Computed values

Calculations on HfO2 with the monoclinic P21/c structure, Eu acceptors on 6.25% of the cation sublattice, O-site vacancies (1.56%) providing charge compensation (stress-free, Hf30Eu2O63 SQS supercell, one configuration) with r2SCAN+rVV10 (remark: not checked against measurements) yield a shortest cell edge in the pseudocubic setting of 5.137 angstrom, a middle pseudocubic lattice parameter of 5.194 angstrom and a long-axis lattice parameter of the pseudocubic cell of 5.300 angstrom.

With r2SCAN+rVV10, we obtain for tetragonal P42/nmc Hf0.5Zr0.5O2 with Al substituting 6.25% of the cation sites and charge-compensating vacancies on 1.56% of the O sites (on a (111) polar-phase template at +2% epitaxial strain, in its own energetically favored orientation, one Hf15Zr15Al2O63 quasirandom configuration) (remark: not checked against measurements; the tetragonal cell is distorted, and is tetragonal only on average) a shortest cell edge in the pseudocubic setting of 5.073 angstrom, a middle pseudocubic lattice parameter of 5.079 angstrom and a long-axis lattice parameter of the pseudocubic cell of 5.218 angstrom.

With GGA-PBEsol, we obtain for tetragonal P42/nmc HfO2 with Al substituting 6.25% of the cation sites and charge-compensating vacancies on 1.56% of the O sites (stress-free, Hf30Al2O63 SQS supercell, one configuration) (remark: not checked against measurements; the tetragonal cell is distorted, and is tetragonal only on average) a shortest cell edge in the pseudocubic setting of 5.048 angstrom, a middle pseudocubic lattice parameter of 5.050 angstrom and a long-axis lattice parameter of the pseudocubic cell of 5.158 angstrom.

Calculations on monoclinic HfO2, space group P21/c, with Ce substituted on 6.25% of the cation sublattice (on a (111) polar-phase template at 0% epitaxial strain, in its own energetically favored orientation, one Hf30Ce2O64 quasirandom configuration) with GGA-PBEsol (remark: not checked against measurements; the monoclinic phase is strongly distorted) yield a shortest cell edge in the pseudocubic setting of 5.067 angstrom, a middle pseudocubic lattice parameter of 5.184 angstrom and a long-axis lattice parameter of the pseudocubic cell of 5.402 angstrom.

Calculations on tetragonal HfO2:Sc,Nb (P42/nmc, 6.25% Sc and 6.25% Nb relative to all cations) (stress-free, Hf28Sc2Nb2O64 SQS supercell, one configuration) with DFT-LDA (remark: not checked against measurements) yield a shortest cell edge in the pseudocubic setting of 5.005 angstrom, a middle pseudocubic lattice parameter of 5.008 angstrom and a long-axis lattice parameter of the pseudocubic cell of 5.112 angstrom.

With r2SCAN+rVV10, we obtain for antipolar orthorhombic (Pbca) HfO2 with Gd on 6.25% of the cation sites and Nb on 6.25% of the cation sites (stress-free, one quasi-random Hf28Gd2Nb2O64 cell) (remark: not checked against measurements) a shortest cell edge in the pseudocubic setting of 5.010 angstrom, a middle pseudocubic lattice parameter of 5.065 angstrom and a long-axis lattice parameter of the pseudocubic cell of 5.231 angstrom.

Calculations on tetragonal (P42/nmc) HfO2 with Er on 6.25% of the cation sites and compensating vacancies on 1.56% of the O sites (clamped to the polar phase's (111) plane at -2% biaxial strain, in its own lowest orientation, one quasi-random Hf30Er2O63 cell) with DFT-LDA (remark: not checked against measurements; the tetragonal cell is distorted, and is tetragonal only on average) yield a shortest cell edge in the pseudocubic setting of 5.005 angstrom, a middle pseudocubic lattice parameter of 5.016 angstrom and a long-axis lattice parameter of the pseudocubic cell of 5.109 angstrom.

With GGA-PBEsol, we obtain for monoclinic (P21/c) HfO2 with Y on 6.25% of the cation sites and Ta on 6.25% of the cation sites (clamped to the polar phase's (001) plane at +2% biaxial strain, in its own lowest orientation, one quasi-random Hf28Y2Ta2O64 cell) (remark: not checked against measurements) a shortest cell edge in the pseudocubic setting of 5.124 angstrom, a middle pseudocubic lattice parameter of 5.130 angstrom and a long-axis lattice parameter of the pseudocubic cell of 5.340 angstrom.